DFT results

We ran HSE on Cu8Sn3 [C2/m] (on the lattice of Ag8Sn3) and found that its density of states N(E) averaged over approximately EF ± 0.4 eV is 0.240 states/eV per atom. We ran TM on ZrNbCN [Pmma] (+1% biaxial strain in the (001) plane, other dimensions held) and found that its density of states N(E) averaged over approximately EF ± 0.2 eV is 0.251 states/eV per atom, its strain energy Es is 4.805 meV/atom and its mean in-plane stress (negative in compression) is 6.738 GPa. When Ba2F2NiO2 [I4/mmm] is calculated with optB88-vdW, the magnetic moment per atom is 0.2 μB per atom. When Y2Cu4As5 [I4/mmm] is calculated with PET-OMAD-S (machine-learned potential), the E_f is -0.6 eV per atom.